DFT results

compound & case & method & strain energy [meV per atom] & uniaxial stress (+ tensile, − compressive) [GPa] \\
\hline
orthorhombic platinum silicide & uniaxial [001] strain of +2%, laterally clamped & MACE-MPA-0 (machine-learned potential) & 5.339 & 5.492 \\